DFT results

[r²SCAN] CuPt2Mo4Nb (P-4m2), substitutional silver impurity at the copper site (AgCu), site fraction 1/4: a-axis lattice constant = 4.952 Å, c lattice constant = 5.056 Å, average nearest-neighbor distance at the 14-coordinate dopant site = 2.906 Å, relative change in mean atomic volume = 0.882 %
[r²SCAN] kesterite-type copper zinc tin sulfide, substitutional cadmium impurity at the tin site (CdSn), site fraction 1/4: a-axis lattice constant = 5.399 Å, c lattice constant = 10.88 Å, average nearest-neighbor distance at the 4-coordinate dopant site = 2.503 Å, relative change in mean atomic volume = -0.036 %
[r²SCAN] Nb4W5Mo (P4/mmm), Ta substituting for Nb (site 1 of 2), 6.25% Ta: a-axis lattice constant = 3.211 Å, c lattice constant = 16.10 Å, average nearest-neighbor distance at the 8-coordinate dopant site = 2.794 Å, relative change in mean atomic volume = 0.079 %
[r²SCAN] kesterite-type CZTSe, substitutional rhenium impurity at the copper site (ReCu) (site 1 of 2), site fraction 1/10: a-axis lattice constant = 5.717 Å, c lattice constant = 11.53 Å, average nearest-neighbor distance at the 4-coordinate dopant site = 2.368 Å, relative change in mean atomic volume = 1.966 %